CaCu2AlS4 in I-42m, neutral S-on-Al antisite defect (SAl), 32 atoms per supercell by DFT (r2SCAN) -> electronic density of states near the Fermi level (within about 0.4 eV) 0.291 states/eV per atom
Nb2V2CN3 in P3m1 by MGGAC -> electronic density of states near the Fermi level (within about 0.4 eV) 0.378 states/eV per atom
Sr2Rh3Sn in R-3m, Ba substitutional on Sr (BaSr), substitution level 1/8 by hybrid DFT (HSE06) -> electronic density of states near the Fermi level (within about 0.4 eV) 0.384 states/eV per atom
B27-titanium monoboride, Ga substitutional on B (GaB), Ga doping level: 6.25% by r2SCAN+rVV10 -> electronic density of states near the Fermi level (within about 0.4 eV) 0.488 states/eV per atom
VIr6Rh in P4/mmm, neutral V-on-Ir antisite (next to 8 Ir, 2 Rh and 2 V), 32-atom cell by HISS -> electronic density of states near the Fermi level (within about 0.4 eV) 0.574 states/eV per atom
GeSiCSn in Pm, neutral Sn vacancy (VSn) (site 2 of 2), 32 atoms per supercell by hybrid DFT (HSE06) (remark: doubtful: the run may have ended in a false, metastable or unconverged electronic or spin state) -> electronic density of states near the Fermi level (within about 0.4 eV) 0.192 states/eV per atom
C14 TaCo2 in P63/mmc, Hf substituting for Co (site 1 of 2), 1 in 24 by DFT (r2SCAN) -> electronic density of states near the Fermi level (within about 0.4 eV) 1.198 states/eV per atom, spin polarization near the Fermi level -17.50 %, maximum spin magnetic moment on a single atom 1.738 μ_B
Co4PtNi in P6/mmm by DFT (r2SCAN) -> electronic density of states near the Fermi level (within about 0.4 eV) 0.778 states/eV per atom, spin polarization near the Fermi level -70.17 %, maximum spin magnetic moment on a single atom 2.104 μ_B
RaCoTeO6 in P312, neutral Ne interstitial (Ne_{i}), 27 atoms per supercell by DFT (PBEsol) -> electronic density of states near the Fermi level (within about 0.4 eV) 0.388 states/eV per atom, spin polarization near the Fermi level -80.66 %, total spin moment per cell 3.001 μ_B, maximum spin magnetic moment on a single atom 0.710 μ_B
Cs2TaBr2I4 in C2/m, Ba substitutional on Cs (BaCs), substitution level 1/8 by WC -> electronic density of states near the Fermi level (within about 0.4 eV) 0.777 states/eV per atom
Zr15C10N2O3 in Cm, close pair by HISS -> electronic density of states near the Fermi level (within about 0.4 eV) 0.218 states/eV per atom
Zr2PdNi3In2 in P-4m2, neutral Zr-on-In antisite defect (ZrIn), 32 atoms per supercell by hybrid DFT (HSE06) -> electronic density of states near the Fermi level (within about 0.4 eV) 0.487 states/eV per atom